Calculated properties

We ran r²SCAN+rVV10 on Ag5CdCl12 [P-1] and found that its net spin moment is 0.0 μ_B/atom.
When Pu2H2TeSe [P-3m1] is calculated with r2SCAN meta-GGA, the net spin moment is 1.7 μ_B/atom.
We ran r²SCAN+rVV10 on GdBiO2Br2 [P4mm] and found that its net spin moment is 0.0 μ_B/atom.
When the europium platinum copper silicide Eu2Pt3CuSi4 [#115] is calculated with r2SCAN meta-GGA, the net spin moment is 0.0 μ_B/atom.
We ran r²SCAN+rVV10 on the magnesium mercury neptunium iodide MgHgNpI6 [#149] and found that its net spin moment is 0.0 μ_B/atom.
We ran r²SCAN+U+rVV10 on the thallium tungsten chloride Tl2WCl6 [#139] and found that its net spin moment is 0.0 μ_B/atom.
When the rubidium potassium plutonium oxide Rb2K3PuO6 [#12] is calculated with r2SCAN meta-GGA, the net spin moment is 0.1 μ_B/atom.
When Ba3MgZn3 [Cmcm] is calculated with r2SCAN meta-GGA, the net spin moment is 0.1 μ_B/atom.
When the sodium plutonium vanadium selenide Na3Pu2VSe6 [#12] is calculated with r2SCAN meta-GGA, the net spin moment is 1.0 μ_B/atom.
We ran r2SCAN meta-GGA on the Cr-Mn-Rh-Al compound CrMnRh4Al2 [#123] and found that its net spin moment is 0.0 μ_B/atom.
We ran r2SCAN meta-GGA on V6FeSn [Pm-3] and found that its net spin moment is 0.0 μ_B/atom.
When NaPb2IrO6 [R3] is calculated with r2SCAN meta-GGA, the net spin moment is 0.0 μ_B/atom.
We ran r2SCAN meta-GGA on the Cr-Rh-Ir compound Cr2Rh9Ir [#123] and found that its net spin moment is 0.0 μ_B/atom.
When Cs3Sr2NpSe6 [C2/m] is calculated with r²SCAN+rVV10, the net spin moment is 0.0 μ_B/atom.
We ran r2SCAN meta-GGA on the Ti-Ru-Al compound Ti2RuAl3 [#194] and found that its net spin moment is 0.1 μ_B/atom.
When the Ti-Ta-Fe compound TiTaFe2 [#225] is calculated with r2SCAN meta-GGA, the net spin moment is 0.3 μ_B/atom.
When Ca2AgFeO3Se [#129] is calculated with r2SCAN meta-GGA, the net spin moment is 0.0 μ_B/atom.
When the silver magnesium molybdenum oxide Ag3Mg4Mo6O24 [#2] is calculated with r2SCAN meta-GGA, the net spin moment is 0.0 μ_B/atom.
When Tl2NpW3O12 [R-3m] is calculated with r2SCAN meta-GGA, the net spin moment is 0.2 μ_B/atom.
We ran r²SCAN+rVV10 on TlCu2SnCl8 [P-1] and found that its net spin moment is 0.0 μ_B/atom.
When the Ba-Y-Ir compound BaY3Ir [#11] is calculated with r2SCAN meta-GGA, the net spin moment is 0.0 μ_B/atom.
We ran r2SCAN meta-GGA on the zinc nickel selenide Zn4NiSe5 [#1] and found that its net spin moment is 0.0 μ_B/atom.
When C14 VBe2 [#194] is calculated with r2SCAN meta-GGA, the net spin moment is 0.0 μ_B/atom.
When NbFeB4 [P6/mmm] is calculated with r2SCAN meta-GGA, the net spin moment is 0.0 μ_B/atom.